Simulation summary

Crystal	Case	Theory	Remark	Result
GeH3Cl + AlH3 → GeH4 + AlH2Cl (gas-phase ligand exchange)	-	r²SCAN-D4//ωB97X-D3(BJ)	not checked against measurements	enthalpic barrier at 298 K from infinitely separated reactants along the singlet reaction path -17.8 kJ mol⁻¹
gas-phase reaction SiH3CH3 + H2 → SiH4 + CH4	-	PBE0-D3(BJ)//ωB97X-D3(BJ)	the same calculation in ωB97M-V missed its lab check on activation energies	enthalpic barrier at 298 K from infinitely separated reactants along the singlet reaction path 285.1 kJ mol⁻¹
gas-phase reaction WOF4 + HBr → WOBrF3 + HF	-	ωB97M-V//ωB97X-D3(BJ)	this method missed its lab check on activation energies	enthalpic barrier at 298 K from infinitely separated reactants along the singlet reaction path 45.8 kJ mol⁻¹
the gas-phase protolysis Ni(dmap)2 + N2H4 → Ni(NH2NH)(dmap) + Hdmap	Hdmap: 1-dimethylamino-2-propanol, dmap: 1-dimethylamino-2-propoxide	PW6B95-D3(BJ)//ωB97X-D3(BJ)	the same calculation in ωB97M-V missed its lab check on activation energies; the saddle lies below the separated products; spin-contaminated; part of the path wasn't followed, so the barrier may be higher	enthalpic barrier at 298 K from infinitely separated reactants along the singlet reaction path 62.2 kJ mol⁻¹
Nb(C2H5)F4 + Zn(C2H5)2 → Nb(C2H5)2F3 + Zn(C2H5)F (gas-phase ligand exchange)	-	PW6B95-D3(BJ)//ωB97X-D3(BJ)	not checked against measurements; the saddle lies below the separated products	enthalpic barrier at 298 K from infinitely separated reactants along the singlet reaction path -14.5 kJ mol⁻¹
the gas-phase protolysis BH2Br + H2 → BH3 + HBr	-	r²SCAN-D4//ωB97X-D3(BJ)	the same calculation in ωB97M-V missed its lab check on activation energies; the saddle lies below the separated products	enthalpic barrier at 298 K from infinitely separated reactants along the singlet reaction path 75.0 kJ mol⁻¹
the gas-phase protolysis WBr3Cl2 + HCl → WBr2Cl3 + HBr	-	r²SCAN-D4//ωB97X-D3(BJ)	the same calculation in ωB97M-V missed its lab check on activation energies; the saddle lies below the separated products; strong spin-orbit coupling is left out	doublet TS enthalpy relative to isolated reactants (T = 298 K) -4.8 kJ mol⁻¹
homogeneous gas reaction MoOCl4 + HBr → Mo(OH)BrCl4 (addition route)	-	r²SCAN-D4//ωB97X-D3(BJ)	not checked against measurements	enthalpic barrier at 298 K from infinitely separated reactants along the singlet reaction path 79.1 kJ mol⁻¹
gas-phase reaction of CpNi(η³-C3H5) with SiH(CH3)3 to give CpNiH and Si(CH2CHCH2)(CH3)3	-	r²SCAN-D4//ωB97X-D3(BJ)	not checked against measurements	transition-state enthalpy relative to the separated reactants at 298 K for the triplet pathway 132.0 kJ mol⁻¹
gas-phase protolysis MnCp2 + CH3OH → Mn(CH3O)Cp + CpH	-	PBE0-D3(BJ)//ωB97X-D3(BJ)	the same calculation in ωB97M-V missed its lab check on activation energies; the saddle lies below the separated products; a ground state's spin is unsure	activation enthalpy at 298 K (from separated reactants, sextet path) 16.9 kJ/mol
abstraction SiH2Cl2(g) + Br(g) → SiHCl2(g) + HBr(g)	-	ωB97M-V//ωB97X-D3(BJ)	this method missed its lab check on activation energies; the saddle lies below the separated products	doublet TS enthalpy relative to isolated reactants (T = 298 K) 26.3 kJ mol⁻¹
gas-phase Ni(acac)2 + HI → Ni(acac)I + Hacac	Hacac: acetylacetone (enol), acac: acetylacetonate	ωB97M-V//ωB97X-D3(BJ) (ωB97X-V for some structures)	this method missed its lab check on activation energies; the saddle lies below the separated products; a ground state's spin is unsure	transition-state enthalpy relative to the separated reactants at 298 K for the triplet pathway -11.7 kJ mol⁻¹
ligand exchange Hf(N(CH3)2)4(g) + SiCl4(g) → Hf(N(CH3)2)3Cl(g) + SiCl3N(CH3)2(g)	-	PW6B95-D3(BJ)//ωB97X-D3(BJ)	not checked against measurements; a far lower saddle may exist	enthalpic barrier at 298 K from infinitely separated reactants along the singlet reaction path -66.6 kJ mol⁻¹
gas-phase reaction of RhH(CO)3 with HF giving the oxidative-addition product RhH2F(CO)3	-	ωB97M-V//ωB97X-D3(BJ)	this method missed its lab check on activation energies	enthalpic barrier at 298 K from infinitely separated reactants along the singlet reaction path 132.8 kJ mol⁻¹
WH2Cl4 + SiH4 → WH3Cl3 + SiH3Cl (gas-phase ligand exchange)	-	ωB97M-V//ωB97X-D3(BJ)	not checked against measurements; a lower saddle may exist	enthalpic barrier at 298 K from infinitely separated reactants along the singlet reaction path 23.0 kJ mol⁻¹
gas-phase oxidative addition MoHCp(CO)2 + Si2H6 → MoH(SiH3)2Cp(CO)2	-	PBE0-D3(BJ)//ωB97X-D3(BJ)	the same calculation in ωB97M-V missed its lab check on activation energies	enthalpic barrier at 298 K from infinitely separated reactants along the singlet reaction path -46.0 kJ mol⁻¹
gas-phase reaction of MoBr4 with H2O giving the oxidative-addition product MoH(OH)Br4	-	ωB97M-V//ωB97X-D3(BJ)	this method missed its lab check on activation energies	transition-state enthalpy relative to the separated reactants at 298 K for the triplet pathway 272.8 kJ mol⁻¹
Sn(CH3)4 + SiCl(CH3)3 → Sn(CH3)3Cl + Si(CH3)4 (gas-phase ligand exchange)	-	r²SCAN-D4//ωB97X-D3(BJ)	not checked against measurements	enthalpic barrier at 298 K from infinitely separated reactants along the singlet reaction path 195.1 kJ mol⁻¹
gas-phase insertion Ti(N(CH3)2)2Cl2 + SiCl2 → Ti(N(CH3)2)2(SiCl3)Cl	-	PW6B95-D3(BJ)//ωB97X-D3(BJ)	the same calculation in ωB97M-V missed its lab check on activation energies	enthalpic barrier at 298 K from infinitely separated reactants along the singlet reaction path -45.7 kJ mol⁻¹
gas-phase reaction AlH(CH3)2 + CH3SH → AlH(CH3S)(CH3) + CH4	-	PBE0-D3(BJ)//ωB97X-D3(BJ)	the same calculation in ωB97M-V missed its lab check on activation energies	enthalpic barrier at 298 K from infinitely separated reactants along the singlet reaction path -6.1 kJ mol⁻¹
gas-phase reaction GeCl4 + CH3CH2OH → GeCl3OCH2CH3 + HCl	-	CCSD(T)//ωB97X-D3(BJ)	the same calculation in ωB97M-V missed its lab check on activation energies; its basis overbinds saddles with such heavy atoms, so the barrier is probably too low	enthalpic barrier at 298 K from infinitely separated reactants along the singlet reaction path 64.4 kJ mol⁻¹
the gas-phase ligand exchange SiHCl3 + Ga(CH3)3 → SiHCl2CH3 + Ga(CH3)2Cl	-	PBE0-D3(BJ)//ωB97X-D3(BJ)	not checked against measurements	enthalpic barrier at 298 K from infinitely separated reactants along the singlet reaction path 81.4 kJ mol⁻¹
silyl-transfer reaction Ta(CH3O)5 + Si2H6 → Ta(CH3O)4(SiH3) + SiH3OCH3 in the gas phase	-	PW6B95-D3(BJ)//ωB97X-D3(BJ)	not checked against measurements	enthalpic barrier at 298 K from infinitely separated reactants along the singlet reaction path 65.5 kJ mol⁻¹
gas-phase reaction of Mo(CH2CHCHCH2)2 with NH3 giving the oxidative-addition product MoH(CH2CHCHCH2)2(NH2)	-	r²SCAN-D4//ωB97X-D3(BJ)	the same calculation in ωB97M-V missed its lab check on activation energies	transition-state enthalpy relative to the separated reactants at 298 K for the triplet pathway 54.8 kJ mol⁻¹